crystal, system, functional, remark, result
V_O–2H complex near the Al2O3/GaN(0001) interface, "0.8 Å into amorphous Al2O3 from interface 1 (Ga face, (0001), of GaN)", HISS, one site in one model; a metastable level in HSE06; the same calculation in HSE06 missed its lab check, transition level above valence band of GaN (+1/0) 1.04 eV
H interstitial defect near the Al2SiO5–GaN(0001) interface, "depth 2.3 Å in amorphous Al2SiO5 from interface 2 (N-polar (000-1) GaN/a-Al2SiO5), q = +1: bonded to 2 O, q = -1: bonded to 1 Al", TASK, one site in one model; the same calculation in HSE06 missed its lab check, transition level above valence band of GaN (+1/-1) 2.19 eV
N on O's site near the interface of SiO2 on the polar faces of GaN, "6.0 Å into the amorphous SiO2 from interface 2, the N face, (000-1), of GaN against SiO2, at a site bonded to 2 Si", r2SCAN meta-GGA, one site in one model; one charge is only metastable; the same calculation in HSE06 missed its lab check, transition level above valence band of GaN (+1/0) -0.10 eV